Computed values

compound & symmetry & method & result \\
\hline
Cs$_{2}$MgCdBi$_{2}$ & P$\bar{4}$m2, #115 & r2SCAN+rVV10 & electrons per atom (filled shells, Cs 5p) 6.0; band centre from the valence band top (filled shells, Cs 5p) -9.85 eV; electrons per atom (filled shells, Cd 4d) 10; band centre from the valence band top (filled shells, Cd 4d) -8.82 eV; electrons per atom (filled shells, Bi 6s) 1.8; band centre from the valence band top (filled shells, Bi 6s) -10.43 eV \\
LaYRhZn & F$\bar{4}$3m, #216 & r2SCAN & electrons per atom (filled shells, Rh 4d) 8.4; band centre from the Fermi level (filled shells, Rh 4d) -2.26 eV; electrons per atom (filled shells, Zn 3d) 9.9; band centre from the Fermi level (filled shells, Zn 3d) -7.48 eV \\
NaRa$_{4}$CuO$_{4}$(CO$_{3}$)$_{2}$ & I$\bar{4}$2m, #121 & r2SCAN & electrons per atom (filled shells, Cu 3d) 9.0; band centre from the valence band top (filled shells, Cu 3d) -2.99 eV; electrons per atom (filled shells, C 2p) 1.4; band centre from the valence band top (filled shells, C 2p) -6.65 eV; electrons per atom (filled shells, O 2p) 5.0; band centre from the valence band top (filled shells, O 2p) -2.87 eV \\
La$_{3}$Pd$_{9}$PtB$_{2}$ & P$\bar{3}$m1, #164 & r2SCAN & electrons per atom (filled shells, Pt 5d) 9.1; band centre from the Fermi level (filled shells, Pt 5d) -2.90 eV; electrons per atom (filled shells, B 2p) 2.4; band centre from the Fermi level (filled shells, B 2p) -4.57 eV \\
Sc$_{2}$Mg$_{2}$IrIn$_{6}$ & P4/mmm, #123 & r2SCAN & electrons per atom (filled shells, In 5p) 2.4; band centre from the Fermi level (filled shells, In 5p) -3.07 eV \\
CrU2Se6 & P21/c & r2SCAN & electrons per atom (filled shells, Cr 3d) 4.8; band centre from the Fermi level (filled shells, Cr 3d) -2.20 eV; electrons per atom (filled shells, U 6d) 2.4; electrons per atom (filled shells, U 5f) 2.9; band centre from the Fermi level (filled shells, U 5f) -0.84 eV; electrons per atom (filled shells, Se 4p) 4.3 \\
Sr$_{2}$CaAg$_{2}$Al$_{7}$ & R$\bar{3}$m, #166 & r2SCAN & electrons per atom (filled shells, Ag 4d) 9.8; band centre from the Fermi level (filled shells, Ag 4d) -5.65 eV; electrons per atom (filled shells, Al 3p) 2.6; band centre from the Fermi level (filled shells, Al 3p) -2.74 eV \\
ScNi$_{15}$Ge$_{4}$ & P4/mmm, #123 & r2SCAN & electrons per atom (filled shells, Ge 4p) 3.0; band centre from the Fermi level (filled shells, Ge 4p) -4.97 eV \\
LaYUO$_{6}$ & P$\bar{3}$1c, #163 & r2SCAN & electrons per atom (filled shells, U 6d) 1.7; band centre from the valence band top (filled shells, U 6d) -2.96 eV; electrons per atom (filled shells, U 5f) 2.4; band centre from the valence band top (filled shells, U 5f) -1.63 eV; electrons per atom (filled shells, O 2p) 4.7; band centre from the valence band top (filled shells, O 2p) -1.78 eV \\
La2YNi4Ga2 & C2/m & r2SCAN & electrons per atom (filled shells, Ni 3d) 8.9; band centre from the Fermi level (filled shells, Ni 3d) -1.94 eV; electrons per atom (filled shells, Ga 4s) 1.2; band centre from the Fermi level (filled shells, Ga 4s) -7.01 eV; electrons per atom (filled shells, Ga 4p) 2.5; band centre from the Fermi level (filled shells, Ga 4p) -2.75 eV \\
Y$_{2}$VIr$_{4}$Ge$_{3}$ & P$\bar{4}$m2, #115 & r2SCAN & electrons per atom (filled shells, Ge 4s) 1.3; band centre from the Fermi level (filled shells, Ge 4s) -9.84 eV; electrons per atom (filled shells, Ge 4p) 2.9; band centre from the Fermi level (filled shells, Ge 4p) -4.20 eV \\
HfGe(BO$_{3}$)$_{2}$ & R$\bar{3}$, #148 & r2SCAN & electrons per atom (filled shells, B 2p) 1.0; band centre from the valence band top (filled shells, B 2p) -5.48 eV; electrons per atom (filled shells, O 2p) 4.9; band centre from the valence band top (filled shells, O 2p) -3.86 eV \\
Tl$_{2}$PbHgCl$_{4}$ & C2/m, #12 & r2SCAN+rVV10 & electrons per atom (filled shells, Tl 6s) 1.9; band centre from the valence band top (filled shells, Tl 6s) -4.02 eV; electrons per atom (filled shells, Tl 6p) 0.9; electrons per atom (filled shells, Pb 6s) 2.0; band centre from the valence band top (filled shells, Pb 6s) -6.85 eV; electrons per atom (filled shells, Pb 6p) 1.2 \\
RhCu14Zn & Amm2 & r2SCAN & electrons per atom (filled shells, Rh 4d) 8.7; band centre from the Fermi level (filled shells, Rh 4d) -2.36 eV; electrons per atom (filled shells, Cu 3d) 9.8; band centre from the Fermi level (filled shells, Cu 3d) -2.93 eV; electrons per atom (filled shells, Zn 3d) 10; band centre from the Fermi level (filled shells, Zn 3d) -7.50 eV \\
AgAuSn & R$\bar{3}$m, #166 & r2SCAN & electrons per atom (filled shells, Ag 4d) 9.8; band centre from the Fermi level (filled shells, Ag 4d) -4.80 eV; electrons per atom (filled shells, Au 5d) 9.7; band centre from the Fermi level (filled shells, Au 5d) -5.02 eV; electrons per atom (filled shells, Sn 5s) 1.7; band centre from the Fermi level (filled shells, Sn 5s) -7.05 eV \\
CsPbGaF6 & P312 & r2SCAN & electrons per atom (filled shells, Cs 5p) 6.0; band centre from the valence band top (filled shells, Cs 5p) -5.35 eV; electrons per atom (filled shells, Pb 6s) 1.9; band centre from the valence band top (filled shells, Pb 6s) -4.27 eV; electrons per atom (filled shells, Pb 6p) 0.6; band centre from the valence band top (filled shells, Pb 6p) -3.04 eV \\
Rh$_{8}$SnSb$_{2}$ & Immm, #71 & r2SCAN & electrons per atom (filled shells, Sb 5s) 1.5; band centre from the Fermi level (filled shells, Sb 5s) -10.43 eV; electrons per atom (filled shells, Sb 5p) 3.2; band centre from the Fermi level (filled shells, Sb 5p) -4.49 eV \\
BaCe2FeS5 & I4/mcm & r2SCAN & electrons per atom (filled shells, Ba 5p) 6.0; band centre from the valence band top (filled shells, Ba 5p) -13.54 eV; electrons per atom (filled shells, Ce 5d) 1.8; electrons per atom (filled shells, Ce 4f) 1.2; band centre from the valence band top (filled shells, Ce 4f) -0.38 eV; electrons per atom (filled shells, Fe 3d) 6.4 \\
La$_{8}$IrGa$_{3}$ & P6$_{3}$mc, #186 & r2SCAN & electrons per atom (filled shells, Ga 4s) 1.2; band centre from the Fermi level (filled shells, Ga 4s) -5.86 eV; electrons per atom (filled shells, Ga 4p) 2.2; band centre from the Fermi level (filled shells, Ga 4p) -1.34 eV \\
Ca4P & Pm-3m & r2SCAN+rVV10 & electrons per atom (filled shells, P 3p) 5.0; band centre from the Fermi level (filled shells, P 3p) -2.62 eV \\
FrAm$_{2}$F$_{8}$ & C2/m, #12 & r2SCAN & electrons per atom (filled shells, Am 6d) 1.0; band centre from the Fermi level (filled shells, Am 6d) -4.89 eV; electrons per atom (filled shells, Am 5f) 5.8; band centre from the Fermi level (filled shells, Am 5f) -1.21 eV; electrons per atom (filled shells, F 2p) 5.5; band centre from the Fermi level (filled shells, F 2p) -3.96 eV \\
TaCrSi & P$\bar{6}$2m, #189 & r2SCAN & electrons per atom (filled shells, Ta 5d) 4.1; band centre from the Fermi level (filled shells, Ta 5d) -2.91 eV; electrons per atom (filled shells, Cr 3d) 5.4; band centre from the Fermi level (filled shells, Cr 3d) -1.68 eV; electrons per atom (filled shells, Si 3p) 2.9; band centre from the Fermi level (filled shells, Si 3p) -3.98 eV \\
GaSn2Ge & I-42d & r2SCAN & electrons per atom (filled shells, Sn 5p) 2.4; band centre from the Fermi level (filled shells, Sn 5p) -2.56 eV; electrons per atom (filled shells, Ge 4s) 1.4; band centre from the Fermi level (filled shells, Ge 4s) -8.39 eV; electrons per atom (filled shells, Ge 4p) 2.8; band centre from the Fermi level (filled shells, Ge 4p) -2.60 eV \\
RbAgAuBr6 & P1 & r2SCAN+rVV10 & electrons per atom (filled shells, Br 4p) 5.4; band centre from the valence band top (filled shells, Br 4p) -2.01 eV \\